* magnesium-doped wurtzite BeO (41.7% of cation sites), no applied stress, one SQS realization with cell contents Be₂₈Mg₂₀O₄₈, uniformly poled (one domain): DFT (LDA) (remark: not checked against measurements) piezoelectric coefficient e33 2.08 C/m2, piezoelectric coefficient e31 -0.49 C/m2, piezoelectric coefficient e15 -0.27 C/m2, substrate-clamped piezoelectric coefficient (e31,f) -1.62 C/m2
* wurtzite GaN with Li on 12.5% of the cation sites and Hf on 25% of the cation sites, stress-free, one quasi-random Ga30Hf12Li6N48 cell, single domain: DFT (PBEsol) (remark: not checked against measurements) piezoelectric coefficient e33 2.84 C/m2, piezoelectric coefficient e31 -0.52 C/m2, piezoelectric coefficient e15 -0.19 C/m2, substrate-clamped piezoelectric coefficient (e31,f) -2.47 C/m2
* wurtzite AlN with Gd on 25% of the cation sites, stress-free, one quasi-random Al36Gd12N48 cell, single domain: DFT (LDA) (remark: not checked against measurements) piezoelectric coefficient e33 1.91 C/m2, piezoelectric coefficient e31 -0.77 C/m2, piezoelectric coefficient e15 -0.47 C/m2, substrate-clamped piezoelectric coefficient (e31,f) -1.65 C/m2
* La-doped polar orthorhombic (Pca2_1) ZrO₂ with La on 6.25% of cation sites, compensating vacancies on 1.56% and uncompensated vacancies on 1.56% of the O sites, fully relaxed (zero stress), one Zr₃₀La₂O₆₂ SQS realization, single ferroelectric domain, Voigt axes 1 ∥ long lattice vector and 3 ∥ P counted from fluorite: DFT (r2SCAN) (remark: not checked against measurements; the gap is narrow, which makes responses unsure) piezoelectric coefficient e33 -1.63 C/m2, piezoelectric coefficient e31 -1.86 C/m2, piezoelectric coefficient e32 -1.98 C/m2, piezoelectric coefficient e15 -0.34 C/m2, piezoelectric coefficient e24 0.66 C/m2
* B4 Zn₀.₆₇Mg₀.₃₃O with 2.08 uncompensated O vacancies per 100 O sites, no applied stress, one SQS realization with cell contents Zn₃₂Mg₁₆O₄₇, uniformly poled (one domain): r²SCAN+rVV10 (remark: not checked against measurements) piezoelectric coefficient e33 1.40 C/m2, piezoelectric coefficient e31 -0.63 C/m2, piezoelectric coefficient e15 -0.45 C/m2, substrate-clamped piezoelectric coefficient (e31,f) -1.39 C/m2
* Ti-substituted wurtzite GaN (cation-site fraction 12.5%) with compensating cation vacancies (cation-site fraction 4.17%), no applied stress, one SQS realization with cell contents Ga₄₀Ti₆N₄₈, uniformly poled (one domain): hybrid DFT (HSE06) (remark: not checked against measurements) piezoelectric coefficient e33 0.93 C/m2, piezoelectric coefficient e31 -0.30 C/m2, piezoelectric coefficient e15 -0.22 C/m2, substrate-clamped piezoelectric coefficient (e31,f) -0.59 C/m2
* polar o-HfO₂ with 3.12% of the cations replaced by Ba and 1.56% of the O sites left vacant as compensation, (001) layer strained biaxially by 0%, random alloy modelled by a single Hf₃₁BaO₆₃ SQS, no domain walls, long axis as 1 and polarization direction as 3, fluorite taken as the nonpolar reference: DFT (LDA) (remark: not checked against measurements) piezoelectric coefficient e33 -1.51 C/m2, piezoelectric coefficient e31 -1.27 C/m2, piezoelectric coefficient e32 -1.53 C/m2, piezoelectric coefficient e15 -0.17 C/m2, piezoelectric coefficient e24 0.62 C/m2
* wurtzite Al0.67Sc0.33N with Ti on 2.08% of the cation sites and C on 2.08% of the anion sites, stress-free, one quasi-random Al31Sc16TiCN47 cell, single domain: DFT (PBEsol) (remark: not checked against measurements) piezoelectric coefficient e33 2.81 C/m2, piezoelectric coefficient e31 -0.79 C/m2, piezoelectric coefficient e15 -0.23 C/m2, substrate-clamped piezoelectric coefficient (e31,f) -2.90 C/m2
* polar o-Hf₀.₅Zr₀.₅O₂ with 3.12% of the cations replaced by Be and 1.56% of the O sites left vacant as compensation, (001) layer strained biaxially by +2%, random alloy modelled by a single Zr₁₆Hf₁₅BeO₆₃ SQS, no domain walls, long axis as 1 and polarization direction as 3, fluorite taken as the nonpolar reference: r²SCAN+rVV10 (remark: not checked against measurements) piezoelectric coefficient e33 -1.91 C/m2, piezoelectric coefficient e31 -2.59 C/m2, piezoelectric coefficient e32 -1.78 C/m2, piezoelectric coefficient e15 -0.46 C/m2, piezoelectric coefficient e24 0.51 C/m2
* ZrO₂:Sn (polar orthorhombic, Pca2_1) with Sn on 6.25% of cation sites and 3.12% of O sites vacant, the vacancies uncompensated, fully relaxed (zero stress), one Zr₃₀Sn₂O₆₂ SQS realization, single ferroelectric domain, Voigt axes 1 ∥ long lattice vector and 3 ∥ P counted from fluorite: DFT (PBEsol) (remark: not checked against measurements) piezoelectric coefficient e33 -1.29 C/m2, piezoelectric coefficient e31 -1.64 C/m2, piezoelectric coefficient e32 -1.96 C/m2, piezoelectric coefficient e15 -0.32 C/m2, piezoelectric coefficient e24 0.73 C/m2
* wurtzite Al₀.₇₅Sc₀.₂₅N with 18.8% Ca on the cation sublattice compensated by V_N on 6.25% of N sites, no applied stress, one SQS realization with cell contents Al₂₇Sc₁₂Ca₉N₄₅, uniformly poled (one domain): hybrid DFT (HSE06) (remark: not checked against measurements) piezoelectric coefficient e33 2.67 C/m2, piezoelectric coefficient e31 -0.43 C/m2, piezoelectric coefficient e15 -0.26 C/m2, substrate-clamped piezoelectric coefficient (e31,f) -2.29 C/m2
* zinc- and niobium-codoped wurtzite GaN, with 4.17% and 2.08% of cation sites occupied, respectively, no applied stress, one SQS realization with cell contents Ga₄₅Zn₂NbN₄₈, uniformly poled (one domain): hybrid DFT (HSE06) (remark: not checked against measurements) piezoelectric coefficient e33 0.79 C/m2, piezoelectric coefficient e31 -0.40 C/m2, piezoelectric coefficient e15 -0.28 C/m2, substrate-clamped piezoelectric coefficient (e31,f) -0.61 C/m2